First-principles data

Pd7Pt2Bi2 [Imm2] by r²SCAN -> bare conduction-electron plasma energy E_p 3.46 eV, lowest bare plasma energy over all polarisations 3.17 eV, plasmonic quality factor −ε_1/ε_2 at 633 nm 0.51, opaque-surface solar absorptance α_sol 32 %, daylight transmittance of a 10 nm film 22 %, width of the hyperbolic region 0.00 eV